Simulation summary

silicon substituting for zinc together with added hydrogen near the amorphous Al2O3/amorphous InGaZn4O7 interface, 2.6 Å into the a-InGaZn4O7 from interface 1 | HISS (remark: one site in one model; shallow levels aren't counted; includes a wider rearrangement of the stack) | thermodynamically stable charge state with EF at the valence band maximum of amorphous InGaZn4O7 3 e | equilibrium defect charge in the n-type limit, EF = EC of amorphous InGaZn4O7 1 e
Hf-site Zn near the a-HfO2/a-InGaZn4O7 interface, z = 4.7 Å into a-HfO2 (z = 0 at interface 1), bonding neighbors: 7 O | TASK (remark: one site in one model; shallow levels aren't counted; its depth differs with its charge) | thermodynamically stable charge state with EF at the valence band maximum of amorphous InGaZn4O7 0.00 e | equilibrium defect charge in the n-type limit, EF = EC of amorphous InGaZn4O7 -2 e